Q: What does DFT-r2SCAN give for rhombohedral Rb2Zn3ScF12 (space group R-3m)?
A: The total magnetic moment per atom is 0.0 μB/atom.

Task: estimate the DFT-r2SCAN result for orthorhombic Fe3GaAl2 (space group Pmmm).
Answer: total magnetic moment per atom 0.0 μB/atom

Q: What does r2SCAN+U give for tetragonal Sr2MnCrO6 (space group P4/mmm)?
A: The total magnetic moment per atom is 0.1 μB/atom.

Task: estimate the r2SCAN+U+rVV10 result for Cs5FeO4 (space group P21/c).
Answer: total magnetic moment per atom 0.2 μB/atom

Q: What does DFT-r2SCAN give for rhombohedral Sr2Rh3Cu (space group R-3m)?
A: The total magnetic moment per atom is 0.0 μB/atom.

Task: estimate the r2SCAN+U result for triclinic CaCo3V4O12 (space group P1).
Answer: total magnetic moment per atom 0.0 μB/atom

Task: estimate the r2SCAN+rVV10 result for orthorhombic NaBeCrTe3 (space group Cmcm).
Answer: total magnetic moment per atom 0.5 μB/atom

Task: estimate the r2SCAN+U result for triclinic BaCaCo2Fe2O7 (space group P1).
Answer: total magnetic moment per atom 0.0 μB/atom

Q: What does r2SCAN+U give for triclinic Ba2Fe7O18 (space group P-1)?
A: The total magnetic moment per atom is 0.0 μB/atom.

Q: What does DFT-r2SCAN give for trigonal K3Cu2RhCl9 (space group P-3m1)?
A: The total magnetic moment per atom is 0.1 μB/atom.

Q: What does DFT-r2SCAN give for monoclinic Li3ScTi2Se6 (space group C2/m)?
A: The total magnetic moment per atom is 0.2 μB/atom.

Q: What does r2SCAN+rVV10 give for RbCdPdBr6 (space group C2)?
A: The total magnetic moment per atom is 0.0 μB/atom.

Q: What does r2SCAN+U give for monoclinic Na3Fe2SnO6 (space group C2)?
A: The total magnetic moment per atom is 0.0 μB/atom.

Task: estimate the r2SCAN+U+rVV10 result for trigonal RbCaVBr6 (space group P312).
Answer: total magnetic moment per atom 0.2 μB/atom

Task: estimate the DFT-r2SCAN result for trigonal RbKIrF6 (space group P312).
Answer: total magnetic moment per atom 0.0 μB/atom

Q: What does DFT-r2SCAN give for trigonal CaAgCuF6 (space group P-31c)?
A: The total magnetic moment per atom is 0.0 μB/atom.

Task: estimate the r2SCAN+U result for monoclinic Cu2Ge(PO4)2(OH)2·4H2O (space group P21/c).
Answer: total magnetic moment per atom 0.0 μB/atom

Task: estimate the DFT-r2SCAN result for trigonal Rb3PbNp2O9 (space group P-3m1).
Answer: total magnetic moment per atom 0.0 μB/atom

Q: What does DFT-r2SCAN give for Hf6Fe5Ni (space group Immm)?
A: The total magnetic moment per atom is 0.0 μB/atom.

Q: What does r2SCAN+U give for orthorhombic TlNiGaO4 (space group Imma)?
A: The total magnetic moment per atom is 0.0 μB/atom.

Task: estimate the r2SCAN+U+rVV10 result for SrAgMnCl6 (space group P-31c).
Answer: total magnetic moment per atom 0.4 μB/atom

Task: estimate the DFT-r2SCAN result for monoclinic Li2CePuSe4 (space group P2/m).
Answer: total magnetic moment per atom 0.0 μB/atom

Q: What does DFT-r2SCAN give for tetragonal CeMo2Si2C (space group P4/mmm)?
A: The total magnetic moment per atom is 0.0 μB/atom.

Task: estimate the r2SCAN+U result for trigonal CsYPuI6 (space group P312).
Answer: total magnetic moment per atom 0.7 μB/atom